Simulation summary

gas-phase dissociation TiCl4(PMe3)⁻ → TiCl3(PMe3) + Cl⁻
functional: ωB97M-V//ωB97X-D3(BJ)
remark: not checked against measurements; far from the other functionals
D(0 K): 2.24 eV

Al-terminated θ-CuAl2(110) / L12 Al3Sc(111) junction, listed from the bottom up, matched at 4:3 surface cells, strained by up to 2.1%, close-packed rows parallel
functional: PBEsol + Landauer transport
remark: the same calculation in r2SCAN missed its lab check on sharp joins of pure metals; an idealized interface
specific resistance: 1.67 fΩ m²
average reflection probability for electrons incident from the lower CuAl₂: 65.5 %
mean backscattering probability for electrons from the upper Al₃Sc: 41.8 %
areal Landauer conductance: 0.3221 ×10¹⁵ S/m²

Yb-substituted wurtzite GaN (16.7% cation-site substitution), stress-free, one quasi-random Ga40Yb8N48 cell, uniform polarization reversal through the layered hexagonal structure
functional: DFT (LDA)
remark: the same calculation in r2SCAN+rVV10 missed its lab check; real films switch at far lower fields
intrinsic E_c from the steepest slope of the path (forward): 30.3 MV/cm
intrinsic E_c from the steepest slope of the path (backward): 30.2 MV/cm

elementary step CNH* → NH* + C* on NiSi(111) with mixed Ni/Si termination
functional: harmonic transition-state theory on rev-vdW-DF2
remark: this method missed its lab check on barriers; the surface itself rearranges
log10 of the reverse rate constant in s⁻¹ at 300 °C, per site at unit coverages: -2.7

freestanding (101)-oriented tetragonal ZrO₂ (P42/nmc) thin film with a thickness of 2 cation layers, indexed on a 3.6 × 3.6 × 5.2 Å cell, with 4 H2O taken up on each face per 45 Å² cell
functional: one-shot HSE06 on r2SCAN+rVV10 orbitals and geometries
remark: not checked against measurements
energy with respect to the bulk monoclinic (P21/c) phase and isolated H₂O at 0 K: -51.5 meV per cation
polymorph energy of the bulk from which the slab was cut, measured from the monoclinic (P21/c) bulk: 96.6 meV per cation

reaction H₂O₂ + GeH(OH)(SiH₃)₂ → H₂O + Ge(OH)₂(SiH₃)₂ in aqueous solution, undissociated molecules at 1 mol/L in pure water, no explicit solvent
functional: r2SCAN-D4/SMD//B3LYP-D4
remark: checked against only a few measurements
Δ_rG(25 °C): -369.2 kJ mol⁻¹

the reaction SiH2I2* → SiH2I* + I* on Si-terminated TaSi2(10-12)
functional: optB88-vdW//rev-vdW-DF2
remark: not checked against measurements; the surface itself rearranges
Δ_rE for separately adsorbed species: -0.91 eV

NbC (#225), Al in solid solution, rich limits set by the pure elements or spontaneous vacancies, ignoring other compounds
functional: DFT-r2SCAN
remark: not checked against measurements; this route is in doubt
activation energy for interstitial diffusion at equilibrium under Nb-rich conditions, referenced to the most stable site: 8.72 eV
activation energy for interstitial diffusion at equilibrium under C-rich conditions, referenced to the most stable site: 8.78 eV

SnO₂ (tetragonal, P42/mnm) with 3.12% Zr occupancy of the Sn site (8.6×10²⁰ cm⁻³), periodic array of neutral dopants, at the undoped r2SCAN lattice, no spin-orbit coupling
functional: TASK on r2SCAN geometries
remark: not checked against measurements
calculated band gap of the pristine host: 2.652 eV
calculated minimum filled-to-empty band gap E_gap of the doped material across the Brillouin-zone sampling points: 2.792 eV

amorphous oxide with a metal composition of In:Ga:Zn = 10:1:1, O atom (bonded to 4 In at 2.10 to 2.29 Å), defect-free, quenched sample 2
functional: DFT-r2SCAN
remark: such values missed their lab check; a learned potential made the glass
¹⁷O QCC (C_Q): -2.00 MHz
asymmetry parameter of the nuclear quadrupole interaction: 0.71

c-Si, Ir_Si, charge 0, spin 1/2, about C3v symmetry, nucleus: Si with 4 Si at 2.35 to 2.36 Å, 6.01 Å from the atom with the most spin, mean of 3 alike
functional: PBEsol on HSE06 geometries
Voronoi atomic spin population ρ: 0.018 electrons

amorphous InGaZnO4 of low density (4.75 g/cm³), O atom (bonded to 1 In, 1 Ga and 1 Zn at 1.83 to 2.08 Å), defect-free, quenched sample 4
functional: r2SCAN with semicore states
remark: such values missed their lab check; a learned potential made the glass
¹⁷O QCC (C_Q): -4.73 MHz

the reaction C2H6* → C2H5* + H* on Al/Co-terminated CoAl(110)
functional: rev-vdW-DF2
remark: not checked against measurements
Δ_rE for separately adsorbed species: -0.29 eV

Σ3 (22-1)/(001)[1-10] asymmetric tilt grain boundary in L12 Al3Sc
functional: DFT-r2SCAN
remark: not checked against measurements
grain-boundary energy γ_GB: 0.881 J m-2
ΔV/A: 0.27 Å

Si3Ge (P-4m2) with Al on 1.56% of the Ge sites (1.9×10²⁰ cm⁻³), ordered alloy, periodic array of neutral dopants, at the undoped r2SCAN lattice
functional: DFT-r2SCAN
remark: not checked against measurements
Δ(E_VBM − E_F) on switching on spin-orbit coupling for the pristine host in the rigid-band approximation (RBA) at the same p-type carrier density: 0.035 eV

Al(hfac) adsorbed on Al-terminated θ-CuAl2(001), hfac: hexafluoroacetylacetonate
functional: rev-vdW-DF2
d(Al_ads–Cu_surf), shortest: 2.64 Å
shortest Al_ads–Al_surf distance: 2.69 Å
d(O_ads–Al_surf), shortest: 1.87 Å
d(C_ads–Al_surf), shortest: 2.18 Å
longest intra-adsorbate Al-O bond length: 1.95 Å
longest intra-adsorbate O-C bond length: 1.47 Å

gas-phase reaction SiF3CH3 → CH3 + SiF3
functional: PBE0-D3(BJ)
enthalpy of reaction at 298 K: 414.7 kJ mol⁻¹
entropy change of the reaction at 298 K and 1 bar: 163 J/(mol K)

Na (single atom) / free-standing pristine 1L 1T-HfSe₂
functional: HSE06+rVV10 on r2SCAN+rVV10 geometries
remark: the same calculation in r2SCAN+rVV10 missed its lab check
E_ads at the most favorable site, referenced to the isolated atom, positive for binding: 2.16 eV

tetragonal P42/nmc HfO₂ with Sc substituting 6.25% of the cation sites and charge-compensating vacancies on 1.56% of the O sites, clamped to the polar phase's (111) plane at +2% biaxial strain, in its own lowest orientation, one quasi-random Hf30Sc2O63 cell
functional: r2SCAN+rVV10
remark: the tetragonal cell is distorted, and is tetragonal only on average
volume per cation site: 33.43 Å^3
σ_in-plane, mean (+ tensile, − compressive): 1.4 GPa

Ge(111):H with one H on every atop site, band of the symmetric Hf-Cl stretch of Cl bonded to Hf (one mode per cell) at the reacting site after the step Ge-H* + HfCl4 → Ge-HfCl3* + HCl, 1.2 nm² cell
functional: DFT-PBEsol
remark: the product may have lower forms
harmonic vibrational wavenumber ν̃: 380 cm⁻¹

gas-phase dissociation Se(OH)(OEt) → Se(OEt) + OH
functional: PBE0-D3(BJ)//ωB97X-D3(BJ)
remark: not checked against measurements
dissociation energy at 0 K: 2.79 eV

clean α-Al₂O₃(0001), O atom (bonded to H and C; donating an H bond to O) of intact adsorbed hexafluoroacetylacetone (enol), coverage 0.73 per nm²
functional: HSE06 ΔSCF on r2SCAN+rVV10 geometries
remark: not checked against measurements; at best metastable, as a reacted form is lower; a bond of the surface opens
core-level O 1s binding-energy shift (relative to O bonded to H and C in gaseous Hhfac): -1.73 eV

clean (0001) surface of ruthenium, TiCl4 adsorbed on a full inhibitor layer of butanethiol (bound by BuSH → C4H9S* + ½ H2; 5.7 per nm²), 1.57 nm² cell
functional: r2SCAN+rVV10
remark: not checked against measurements
molecular adsorption energy, E(surface + molecule) − E(surface) − E(molecule): -0.66 eV

a free-standing (11-20) film of 10 cation layers cut from wurtzite (P63mc) GaN, with 4 H2O taken up on each face per 29 Å² cell
functional: r2SCAN+rVV10
remark: not checked against measurements
mean surface M–(μ_2-NH₂) distance: 1.96 Å
mean Bader charge q_B of surface NH₂ species shared by 2 metal centres: -0.47 e
mean Bader charge of surface NH₃ species with no bonded cation neighbors: 0.04 e
average surface M–O_2c bond length: 1.83 Å
mean Bader charge of 2-coordinate oxygen at the surface: -1.29 e
average surface M–O_3c bond length: 1.90 Å